Calculated properties

Q: What does DFT (r2SCAN) give for Nb substituting for Pb in rock-salt PbTe in Fm-3m (1 in 16)?
A: The lattice parameter a is 6.498 Å, the mean dopant–neighbour distance over the 6 closest atoms is 3.046 Å and the volume change per atom is -1.721 %.

Q: What does BEEF-vdW give for the (110) scandium monotelluride surface in P4/nmm (14.1 Å thin film)?
A: The workfunction is 3.71 eV.

Q: What does DFT (r2SCAN) give for WSO2 in Cmmm?
A: The mean density of states in a window of roughly ±0.4 eV centred on E_F is 0.253 states/eV per atom.

Task: estimate the N12 result for CuMnFe4O8 (copper manganese iron oxide) in F-43m.
Answer: mean density of states in a window of roughly ±0.4 eV centred on E_F 0.877 states/eV per atom, degree of spin polarisation around E_F -66.45 % and largest local magnetic moment (spin contribution) 4.002 μ_B

Q: What does DFT (r2SCAN) give for a (001) slab of Ag-Al compound Ag8Al in I4/mmm (4.1 Å thin film) (remark: doubtful: the k-mesh, or the interpolation on it, may be too coarse)?
A: The mean density of states in a window of roughly ±0.2 eV centred on E_F is 0.252 states/eV per atom.

Q: What does hybrid DFT (HSE06) give for a (110)-oriented film of TiNiGe (titanium nickel germanide) (slab thickness of about 8 Å, indexed in the ordered cell, Ge atoms nearest the surface replaced with Si)?
A: The calculated bandgap energy is 0.43 eV.

Q: What does HSE03 give for a (100) slab of YScSb (yttrium scandium antimonide) in P4/nmm (8.6 Å thin film)?
A: The mean density of states in a window of roughly ±0.2 eV centred on E_F is 0.951 states/eV per atom.

Q: What does SG4 give for Pb substituting for Ge in BaPdGeSi2 in I4mm (1 in 5) (remark: doubtful: it includes the strain energy of another functional's geometry)?
A: The substitution energy is 0.79 eV.